Calculated properties

formula; symmetry; case; method; remark; result
methylated a-SiO2 representing SiOCH, with surface densities of 2.8 nm⁻² for Si-CH3 and 1.4 nm⁻² for OH; -; reaction O-H* + butanal → O-(butanal·H)*, 1.45 nm² supercell; rev-vdW-DF2//r2SCAN+rVV10; "r2SCAN+rVV10 missed its lab check on barriers; one patch of a glass that a learned potential made; the slab may have a lower form"; "transition-state energy relative to the adsorbed state 1.59 eV; ETS relative to the separated reactants 0.79 eV"
isolated neutral Mg–Mo atom pair; -; lowest electronic state found, relative to the separated-atom limit; scalar-relativistic PBE0; not checked against measurements; "two-body interaction energy at 1.8 Å separation 5.196 eV; two-body interaction energy at 2 Å separation 2.731 eV; two-body interaction energy at 2.2 Å separation 1.076 eV; two-body interaction energy at 2.4 Å separation 0.198 eV; two-body interaction energy at 2.6 Å separation -0.229 eV; two-body interaction energy at 2.8 Å separation -0.400 eV"
polar orthorhombic (Pca21) HfO2 with Mg on 3.12% of the cation sites and compensating vacancies on 1.56% of the O sites; -; (111) film at +2% biaxial strain, one quasi-random Hf31MgO63 cell, uniform polarization reversal with oxygen crossing the cation planes, through Pbcm; HSE06 on r2SCAN+rVV10 geometries; -; calculated band-gap energy (at the transition state) 5.1 eV
N2O on Si(100)-(2×1) bearing an OH–H pair on every dimer in the same-side (non-alternating) arrangement along the row; -; non-dissociative adsorption, θ = 0.85 nm⁻²; r2SCAN+rVV10; at best metastable, as a reacted form is lower in r2SCAN+rVV10; "net Bader charge of the adsorbate -0.01 e; VL shift upon adsorption 0.05 eV"
orthorhombic CaPdPb; Pnma, orthorhombic; after r2SCAN structural relaxation, unit cell with b < a < c; PBEsol + Boltzmann transport with a constant relaxation time; the same calculation in r2SCAN missed its lab check on Hall coefficients for a constant mean free path; "ordinary RH (B ∥ a, B → 0, 295 K) -0.161 ×10⁻¹⁰ m³/C; low-field Hall coefficient R0 for H ∥ b at T = 295 K -4.41 ×10⁻¹⁰ m³/C; ordinary part of the weak-field Hall coefficient at 295 K for H//c (RH < 0 if electron-like) -3.97 ×10⁻¹⁰ m³/C; ordinary RH at 295 K (low-field limit, directional average, negative if electron-like) -2.85 ×10⁻¹⁰ m³/C"
gas-phase ion-pair formation e⁻ + ZrCl2(OMe)2 → ZrCl2(OMe)⁺ + OCH3⁻ + e⁻; -; -; PBE0-D3(BJ)//ωB97X-D3(BJ); not checked against measurements; Eth (thermochemical, 0 K) 10.49 eV
the gas-phase dissociative electron attachment e⁻ + WSF4 → WSF3 + F⁻; -; -; PBE0-D3(BJ)//ωB97X-D3(BJ); not checked against measurements; Eth (thermochemical, 0 K) 2.08 eV
amorphous In-Ga oxide (In:Ga = 1:1); -; O atom (bonded to 3 In and 1 Ga at 2.03 to 2.18 Å), defect-free, quenched sample 4; r²SCAN; "such values missed their lab check; a learned potential made the glass"; "NQCC C_Q for ¹⁷O 2.12 MHz; quadrupolar asymmetry parameter ηQ 0.69"
monoclinic Nb7P4; C2/m, monoclinic; r2SCAN-relaxed structure, b < c < a; PBEsol + Boltzmann transport with a constant relaxation time; the same calculation in r2SCAN missed its lab check on Hall coefficients for a constant mean free path; ordinary RH at 295 K (low-field limit, directional average, negative if electron-like) -5.05 ×10⁻¹⁰ m³/C
reaction Ir(EtCp)(chd)(g) + 9/2 CH3CH2OH(g) → Ir(s) + 9/2 CH3CHO(g) + 13/2 C2H4(g); -; chd: 1,3-cyclohexadiene; ωB97M(2) with measured sublimation enthalpies; the same calculation in ωB97M-V missed its lab check; reaction enthalpy ΔH at T = 298 K 5.73 eV
MeNH2 adsorbed on bare W(110); -; non-dissociative adsorption, θ = 0.88 nm⁻²; vdW-DF2; -; d_min(N_ads-W_surf) 2.38 Å
Lu-substituted wurtzite AlN (16.7% cation-site substitution); -; (0001)-oriented film at +1% biaxial strain, single Al40Lu8N48 special quasirandom structure, monodomain; GGA-PBEsol; not checked against measurements; "e33 piezoelectric coefficient 2.20 C m⁻²; e31 piezoelectric coefficient -0.69 C m⁻²; e15 piezoelectric coefficient -0.26 C m⁻²; e31,f -1.76 C m⁻²"
TiCl4 adsorbed on hydroxylated MgO(111), with 13.1 bridging OH per nm²; -; non-dissociative adsorption, θ = 1.09 nm⁻²; r2SCAN+rVV10; a bond of the surface opens; "net Bader charge of the adsorbate -0.40 e; VL shift upon adsorption 3.46 eV"
isolated neutral K–Cd atom pair; -; different orbitals for different spins, lowest state found; scalar-relativistic Hartree-Fock; unlike r2SCAN's; "net unpaired electron count at an internuclear distance of 0.45 Å 3; net unpaired electron count at an internuclear distance of 0.6 Å 3"
ZrCp(NMe2)3 adsorbed on AlN(0001), with NH2 on three in four of the top Al atoms and NH3 on the rest; -; non-dissociative adsorption, θ = 1.00 nm⁻²; r2SCAN+rVV10; "not checked against measurements; the slab has an unscreened polarization field"; adsorption energy E_ads (negative = exothermic) -0.80 eV
bare TiN(100); -; "Mo(C6H6)2 adsorbed on a full inhibitor layer of butanethiol (bound by BuSH → C4H9S* + ½ H2; 5.6 per nm²), 1.78 nm² cell, gas at 10 Pa"; transition-state theory on r2SCAN+rVV10; "not checked against measurements; a structure isn't fully relaxed; its electronic state is in doubt; the reference layer relaxed to a lower form; with estimated vibrations"; lg θeq for molecular adsorption at 250 °C, with no reactions considered -10.0